DFT results

According to r2SCAN+rVV10, an S vacancy with added Cl near the interface of amorphous SiO2 on monolayer MoS2 (1.5 Å into the monolayer MoS2 from interface 1) (remark: one site in one model; not checked against measurements) has a binding energy (positive if bound) relative to a free Cl atom (charge 0 before and after) of 3.33 eV, a binding energy (positive if bound) relative to a free Cl atom (Fermi level at the VBM of monolayer MoS2) of 4.55 eV and a binding energy (positive if bound) relative to a free Cl atom (Fermi level at mid-gap of monolayer MoS2) of 3.68 eV.